Calculated properties

gallium(III) nitride (P63mc, no. 186) (WZ, [0001] tension, other σij = 0) was studied in r²SCAN, where its d(Ga–N) of the most stretched bond at tensile strain ε = 0% equals 1.955 Å, its d(Ga–N) of the most stretched bond at tensile strain ε = 1% equals 1.966 Å, its d(Ga–N) of the most stretched bond at tensile strain ε = 2.5% equals 1.983 Å, its d(Ga–N) of the most stretched bond at tensile strain ε = 5% equals 2.017 Å, its d(Ga–N) of the most stretched bond at tensile strain ε = 7.5% equals 2.060 Å and its d(Ga–N) of the most stretched bond at tensile strain ε = 10% equals 2.115 Å.